Simulation summary

Within LAK on r²SCAN geometries, an O atom (bonded to 2 In and 1 Zn; to 3 In and 1 Zn without the defect; 3.89 Å from the defect) at an O vacancy (charge +2; the missing O was bonded to 2 In, 1 Ga and 1 Zn; nearest metals Ga at 2.0 Å, Zn at 2.0 Å, In at 2.2 Å, In at 2.7 Å and In at 2.8 Å) in low-density non-crystalline InGaZnO4 (mass density 5.53 g/cm³) (remark: such values missed their lab check; a learned potential made the glass; the sign means little, as η is near 1) is found to have a ¹⁷O C_Q of -3.24 MHz.